Simulation summary

- indium phosphide [F-43m], P-site Si in the core of the 30° P-core Shockley partial, Burgers vector 1/6⟨112⟩, line along ⟨110⟩, glide plane (111), core structure: glide set, with its core atoms paired along the line, one defect per 16.7 Å of line: DFT (r2SCAN) nearest-neighbor distance of Si at the dislocation core, charge state -1 2.33 Å, Löwdin atomic charge of Si at the dislocation core (defect charge state -1) -0.11 e, separation between the most favourable binding site and the centre of the dislocation core in charge state -1 0.6 Å, excess Voronoi cell volume in the defect-free core at its preferred segregation site (charge state -1) -3.5 %